At the r²SCAN + spin-orbit coupling level, n-type carriers in tetragonal CuGa2AsS2 (space group I-4m2) (remark: The undoped crystal's own electrons and holes change the coefficient by 10 μV/K or more up to 10¹⁸ per cm³ at 600 K and up to 10¹⁹ at 900 K, and the second set's often at heavier doping and lower temperature too. Those values hang on the gap, and on giving electrons and holes the same relaxation time. r2SCAN usually makes a gap too narrow. HSE06 gives these bands a gap of 1.14 eV) shows a peak thermoelectric power factor per relaxation time at 600 K for a thermopower magnitude of 100 μV/K or more of 3.6 ×10¹⁰ W/(m K² s). At the HSE06 + spin-orbit coupling level, electrons in LiBrO4·3H2O (space group P63mc) shows a (PF/τ)_max (300 K) of 3.6 ×10¹⁰ W/(m K² s), a (PF/τ)_max (600 K) of 9.3 ×10¹⁰ W/(m K² s) and a (PF/τ)_max (900 K) of 15 ×10¹⁰ W/(m K² s). At the r²SCAN + spin-orbit coupling level, n-type carriers in orthorhombic Bi2Ga4O9 (space group Pbam) shows a (PF/τ)_max (300 K) of 4.0 ×10¹⁰ W/(m K² s), a (PF/τ)_max (600 K) of 12 ×10¹⁰ W/(m K² s) and a (PF/τ)_max (900 K) of 20 ×10¹⁰ W/(m K² s). According to HSE06 + spin-orbit coupling, holes in Sr2H3I (space group P-3m1) has a (PF/τ)_max (300 K) of 6.0 ×10¹⁰ W/(m K² s), a (PF/τ)_max (600 K) of 14 ×10¹⁰ W/(m K² s) and a (PF/τ)_max (900 K) of 20 ×10¹⁰ W/(m K² s). At the r²SCAN + spin-orbit coupling level, holes in NaYO2 (space group C2/c) shows a (PF/τ)_max (300 K) of 16 ×10¹⁰ W/(m K² s), a (PF/τ)_max (600 K) of 21 ×10¹⁰ W/(m K² s) and a (PF/τ)_max (900 K) of 22 ×10¹⁰ W/(m K² s). At the HSE06 + spin-orbit coupling level, mobile holes (h⁺) in cubic BaPtGe (space group P2_13) shows a (PF/τ)_max (300 K) of 0.55 ×10¹⁰ W/(m K² s), a (PF/τ)_max (600 K) of 2.1 ×10¹⁰ W/(m K² s) and a (PF/τ)_max (900 K) of 4.6 ×10¹⁰ W/(m K² s). According to r²SCAN + spin-orbit coupling, electrons in TlAlSe2 (space group I4/mcm) (remark: The undoped crystal's own electrons and holes change the coefficient by 10 μV/K or more up to 10¹⁸ per cm³ at 900 K, and the second set's often at heavier doping and lower temperature too. Those values hang on the gap, and on giving electrons and holes the same relaxation time. r2SCAN usually makes a gap too narrow. HSE06 gives these bands a gap of 0.79 eV) has a peak thermoelectric power factor per relaxation time at 300 K for a thermopower magnitude of 100 μV/K or more of 2.6 ×10¹⁰ W/(m K² s), a peak thermoelectric power factor per relaxation time at 600 K for a thermopower magnitude of 100 μV/K or more of 9.0 ×10¹⁰ W/(m K² s) and a peak thermoelectric power factor per relaxation time at 900 K for a thermopower magnitude of 100 μV/K or more of 20 ×10¹⁰ W/(m K² s). According to HSE06 + spin-orbit coupling, mobile holes (h⁺) in tetragonal ReNCl4 (space group I4) has a (PF/τ)_max (300 K) of 31 ×10¹⁰ W/(m K² s), a (PF/τ)_max (600 K) of 45 ×10¹⁰ W/(m K² s) and a (PF/τ)_max (900 K) of 46 ×10¹⁰ W/(m K² s). At the r²SCAN + spin-orbit coupling level, holes in Ba2YInO5 (space group Cmc21) (remark: The holes are so heavy that they may hop rather than move in bands, which the calculation assumes) shows a (PF/τ)_max (300 K) of 4.8 ×10¹⁰ W/(m K² s), a (PF/τ)_max (600 K) of 8.0 ×10¹⁰ W/(m K² s) and a (PF/τ)_max (900 K) of 8.7 ×10¹⁰ W/(m K² s). According to r²SCAN + spin-orbit coupling, mobile holes (h⁺) in tetragonal Ba2Sr2As2O (space group I4/mmm) (remark: The undoped crystal's own electrons and holes change the coefficient by 10 μV/K or more up to 10¹⁸ per cm³ at 900 K, and the second set's often at heavier doping and lower temperature too. Those values hang on the gap, and on giving electrons and holes the same relaxation time. r2SCAN usually makes a gap too narrow. HSE06 gives these bands a gap of 1.07 eV) has a (PF/τ)_max (300 K) of 3.3 ×10¹⁰ W/(m K² s), a (PF/τ)_max (600 K) of 14 ×10¹⁰ W/(m K² s) and a (PF/τ)_max (900 K) of 28 ×10¹⁰ W/(m K² s). According to HSE06 + spin-orbit coupling, mobile holes (h⁺) in rhombohedral WS2 has a peak thermoelectric power factor per relaxation time at 300 K for a thermopower magnitude of 100 μV/K or more of 3.3 ×10¹⁰ W/(m K² s), a peak thermoelectric power factor per relaxation time at 600 K for a thermopower magnitude of 100 μV/K or more of 9.4 ×10¹⁰ W/(m K² s) and a peak thermoelectric power factor per relaxation time at 900 K for a thermopower magnitude of 100 μV/K or more of 26 ×10¹⁰ W/(m K² s). According to HSE06 + spin-orbit coupling, mobile holes (h⁺) in L12 LuAl3 has a (PF/τ)_max (300 K) of 0.12 ×10¹⁰ W/(m K² s), a (PF/τ)_max (600 K) of 0.12 ×10¹⁰ W/(m K² s) and a (PF/τ)_max (900 K) of 0.087 ×10¹⁰ W/(m K² s).